Within DFT-r2SCAN, the O_i-O_i associate in β-Si3N4 (in its lowest form at each charge) (remark: not checked against measurements) is found to have an algebraically smallest eigenvalue of Pij, the elastic dipole tensor, in the -2 charge state with EF at the valence-band edge (positive if the crystal expands) of 7.3 eV, an intermediate principal value of the force dipole tensor (elastic dipole, positive for dilation of the crystal) in the -2 charge state, EF at the valence band top of 15.5 eV and a P_max(q = -2, EF = E_VBM), largest eigenvalue of the elastic dipole tensor (positive = expansion) of 34.2 eV. Within DD-r2SCAN, a vacancy of N next to interstitial H in wurtzite AlN (space group P63mc) (in its lowest form at each charge) (remark: not checked against measurements) is found to have an algebraically smallest eigenvalue of Pij, the elastic dipole tensor, in the -2 charge state with EF at the valence-band edge (positive if the crystal expands) of -2.1 eV, an intermediate principal value of the force dipole tensor (elastic dipole, positive for dilation of the crystal) in the -2 charge state, EF at the valence band top of 10.1 eV and a P_max(q = -2, EF = E_VBM), largest eigenvalue of the elastic dipole tensor (positive = expansion) of 12.8 eV.